PBEsol gives Ti3CoS6 (space group R3, #146) (R3 order with 55% unlike pairs) a formation energy of -1.2 eV per atom.
r2SCAN gives FeCo5Zn2 (space group I4/mmm, #139) a volume of 12 Å³ per atom.
r2SCAN+rVV10 predicts that VZr3Se5Te3 (space group P3m1) (on the lattice of VPt3Se5Te3) has a magnetic moment of 0.1 μB per atom.
GFN1-xTB (tight binding) predicts that brookite (titania) (+4.5% shear strain between [010] and [001]) has a theoretical band gap of 2.1 eV. In the lab, unstrained TiO2 (brookite, Pbca) shows a band gap of 3.2 eV (direct).
rMS-RPBEl gives UCoP2 (space group P4/nmm) (remark: doubtful: it includes the strain energy of another functional's geometry) a formation energy of -0.7 eV per atom.
rev-vdW-DF2 gives nitrogen (space group P-1, #2) (at 3 GPa) a longest distance from N to its first shell of neighbours of 1.108 Å and a change in volume of -28.32 %.
PBEsol predicts that TaWCo3 (space group Cc, #9) has a theoretical band gap of 0.0 eV.
PBEsol+DMFT gives La4PdPt3Si4 (space group P1, #1) (P1 order) a largest lasting moment of a d shell in the paramagnet of 0.005 μB, a largest instantaneous moment of a d shell of 0.741 μB and a mass enhancement of the quasiparticles of 1.001.
N12 predicts that MoPO5 (space group C2/c) (at 6 GPa) has a theoretical band gap of 0.0 eV.
r2SCAN gives Hf4BO3 (space group Pm-3m, #221) a density of states within about 0.2 eV of the Fermi level of 0.419 states/eV per atom.
r2SCAN+rVV10 gives ScNi2Pt2Au (space group Imm2, #44) (+2.4% biaxial strain in the (001) plane) a density of states within about 0.2 eV of the Fermi level of 0.750 states/eV per atom and a mean in-plane stress, positive in tension of 6.273 GPa.
HSE06 gives CdGa7 (space group Fm-3m) a density of states within about 0.2 eV of the Fermi level of 0.375 states/eV per atom.
HSE06 predicts that Cu5Al3 (space group P3m1, #156) (remark: doubtful) has a density of states within about 0.2 eV of the Fermi level of 0.230 states/eV per atom.
PBEsol gives Cs2Sr2PAs (space group P4mm, #99) (-2.25% biaxial strain in the (001) plane) a volume of 38 Å³ per atom.
B1WC predicts that BeHg4Se5 (space group I-4, #82) (-0.8% biaxial strain in the (100) plane) has a theoretical smallest direct gap of 0.506 eV.
PBEsol predicts that In2Al4As5Sb (space group P3m1, #156) (+0.5% biaxial strain in the (0001) plane) has an electron effective mass of 0.07 electron masses.
r2SCAN gives DyLuNi2Ga4 (space group Amm2) (remark: not the ground state) a formation energy of -0.7 eV per atom.
PBEsol gives V6NiPd (space group Pm-3, #200) a density of states within about 0.2 eV of the Fermi level of 1.510 states/eV per atom.
r2SCAN predicts that Zr27O49 (space group P3m1, #156) (+0.8% biaxial strain in the (11-20) plane) has a volume of 12 Å³ per atom.
HSE06 gives ZrPtAl (space group P-62m, #189) (-1% uniaxial strain along [1-100]) (remark: doubtful: the average over energy may be far from the value at the Fermi level itself, and can even change the other way) a density of states within about 0.2 eV of the Fermi level of 0.540 states/eV per atom.
PET-OMat-S (machine-learned potential) predicts that CrAu2 (space group Pnma, #62) has a volume of 17 Å³ per atom.
vdW-DF2 predicts that Sr2ScNbO6 (space group I4/m, #87) has a volume of 14 Å³ per atom.
rev-vdW-DF2 predicts that ordered NbTe1.75Se0.25 (space group Cm, #8) has a formation energy of -0.5 eV per atom.
HSE06 gives Sr2ZnH6 (space group P-3m1, #164) a theoretical band gap of 2.1 eV.
r2SCAN+SOC gives FePt2Ni (space group P4/mmm, #123) (-0.75% biaxial strain in the (001) plane) a density of states within about 0.2 eV of the Fermi level of 0.601 states/eV per atom, a largest spin moment on one atom of 3.426 μB and a largest orbital moment on one atom, in size of 0.067 μB.
AM05 gives BaSnAs (space group P2_1/m, #11) (remark: doubtful: it includes the strain energy of another functional's geometry) a formation energy of -0.7 eV per atom.
LDA predicts that Cl (space group C2/m) has a theoretical smallest direct gap of 2.124 eV.
HSE06 predicts that Cd4IrAuIn2 (space group P-6m2, #187) has a density of states within about 0.2 eV of the Fermi level of 0.209 states/eV per atom.
PET-OMat-S (machine-learned potential) gives Hf2InN (space group R-3m) (+1% uniaxial strain along [11-20]) a volume of 17 Å³ per atom.
TM gives ordered Ta0.5Nb0.5N (space group Pmma, #51) a formation energy of -1.2 eV per atom.
r2SCAN+D3(BJ) predicts that ordered Ta0.25Nb0.75S2 (space group Imm2, #44) (at 4.5 GPa) has a lattice constant a of 3.283 Å, a lattice constant b of 22.68 Å, a lattice constant c of 5.699 Å, a density of 5.603 g/cm³, a mean distance to the nearest neighbour of 2.446 Å and a shortest distance from S to its first shell of neighbours of 2.430 Å.
r2SCAN+rVV10 gives Lu3ScGe4 (space group Cm, #8) (+2% biaxial strain in the (010) plane) a density of states within about 0.2 eV of the Fermi level of 0.405 states/eV per atom, an energy relative to the unstrained cell of 10.11 meV/atom and a mean in-plane stress, positive in tension of 3.832 GPa.